First-principles data

baddeleyite (zirconium(IV) oxide), chlorine–tantalum complex (ClO–TaZr), charge -1, spin 1/2, on the O site with 3 Zr at a mean 2.09 Å, about C1 symmetry, nucleus: Zr with 7 O at 2.07 to 2.30 Å, 3.39 Å from the atom with the most spin | DFT-HSE06 (remark: hardly checked against measurements for such a metal; this charge is never the stable one; the isotropic part lacks core polarization) | axial ⁹¹Zr hyperfine coupling b (A∥ = a + 2b) 0.58 MHz